Computed values

1. Cu/Cu(111), single adatom at a B-type step with alternating Cu and Sn edge atoms: transition-state theory on RPBE with r²SCAN+rVV10's prefactor (remark: the same calculation in r2SCAN+rVV10 missed its lab check on barriers; the adatom is metastable, as it's lower once it enters or rearranges the surface; the added element's arrangement is assumed) on-terrace surface-diffusion hopping rate per path at 25 °C 9.4e+10 s⁻¹